- K4La3US8 [R-3m]: r2SCAN+rVV10 conduction-band density-of-states effective mass 0.82 m0, effective conduction band density of states (300 K) 1.9e+19 cm^-3, energy offset of the next same-spin conduction band 0.03 eV, mh 3.3 m0, effective hole mass for density of states calculations 5.2 m0, effective valence band density of states (300 K) 3e+20 cm^-3
- Na4SnO4 [Cmcm]: r2SCAN conduction-band density-of-states effective mass 0.41 m0, effective conduction band density of states (300 K) 6.5e+18 cm^-3, energy of the next conduction band above the lowest one 2.43 eV, mh 5.6 m0, effective hole mass for density of states calculations 7.1 m0, effective valence band density of states (300 K) 4.8e+20 cm^-3
- Y2PoO2 [I4/mmm, tetragonal]: r2SCAN conduction-band density-of-states effective mass 3.1 m0, effective conduction band density of states (300 K) 1.3e+20 cm^-3, energy of the next conduction band above the lowest one 1.30 eV, mh 0.37 m0, effective hole mass for density of states calculations 2.6 m0, effective valence band density of states (300 K) 1.1e+20 cm^-3
- sodium tellurate [Pbcn, orthorhombic]: r2SCAN conduction-band density-of-states effective mass 0.53 m0, effective conduction band density of states (300 K) 9.8e+18 cm^-3, energy of the next conduction band above the lowest one 0.67 eV, mh 6.3 m0, effective hole mass for density of states calculations 5.8 m0, effective valence band density of states (300 K) 3.5e+20 cm^-3